We ran DFT-PBE on the (010) surface of GeSiO4 in Cc (4.4 Å film) and found that its surface energy per unit area is 0.4 J m-2.
We ran DFT (LDA) on a neutral Ga vacancy in AlGa2As3 in Cm (36-atom cell) and found that its calculated largest eigenvalue gap in the neighborhood of the Fermi level is 0.685 eV and its calculated energy separation between the highest filled and lowest empty states is 0.000 eV.
When bismuth substituting for lead in tin lead sulfide (SnPbS2) in P4/mmm (site fraction 1/8) is calculated with DFT-PBEsol (remark: doubtful), the substitutional energy is 0.7 eV.
When a (0001) slab of Y2O3 (yttrium oxide) in R-3c (film thickness 5.1 Å) is calculated with DFT-PBE, the ionisation energy is 3.4 eV.